First-principles data

According to LAK + defect scattering theory, Cl on Si's site near Si on Ti's site in TiSi2 [Fddd] (axes labelled so that c > b > a) (remark: not checked against measurements) has a Δρ_0,avg/c in the dilute limit of 35.1 μΩ cm per at.%.
According to LAK + defect scattering theory, the nitrogen-vacancy pair (N_i–Vac_Ti) in TiSi [Pnma] (remark: not checked against measurements; only the initial slope, as a whole at.% may add far less) has a Δρ_0,avg/c in the dilute limit of 123 μΩ cm per at.%.
At the r2SCAN + defect scattering theory level, the rearranged defect that replaces one Si with C in PdSi [Pnma] (remark: not checked against measurements; less reliable, as a host atom has left its site) shows a Δρ_0,avg/c in the dilute limit of 45.5 μΩ cm per at.%, a residual resistivity increase per at.% of defects along [100], dilute limit of 30.8 μΩ cm per at.%, a b-axis residual resistivity per atomic percent in the dilute limit of 49.5 μΩ cm per at.% and a c-axis residual resistivity per atomic percent in the dilute limit of 56.1 μΩ cm per at.%.
At the r2SCAN + defect scattering theory level, the fluorine-vacancy pair (F_i–Vac_Zr) in Al3Zr [I4/mmm] (Al3Zr-type structure) (remark: not checked against measurements) shows a Δρ_0,avg/c in the dilute limit of 61.5 μΩ cm per at.%, a residual resistivity increase per at.% of defects along [100], dilute limit of 46.0 μΩ cm per at.% and a c-axis residual resistivity per atomic percent in the dilute limit of 92.6 μΩ cm per at.%.